Computed values

Q: What does GGA-PBEsol give for orthorhombic Co$_{3}$Fe [Pmmn, no. 59] (at 2.5 GPa)?
A: The total magnetic moment per atom is 1.0 μB/atom.

Task: estimate the OFR2 result for hexagonal PdCrP [P$\bar{6}$2m, no. 189] (spins parallel).
Answer: total magnetic moment per atom 1.0 μB/atom

Q: What does HISS give for tetragonal Al$_{6}$NiIrCo$_{4}$ [P4mm, no. 99]?
A: The total magnetic moment per atom is 0.3 μB/atom.

Q: What does HSE06 give for VPd6Au2 [C2/m] (remark: doubtful: the run may have ended in a false, metastable or unconverged electronic or spin state)?
A: The total magnetic moment per atom is 0.2 μB/atom.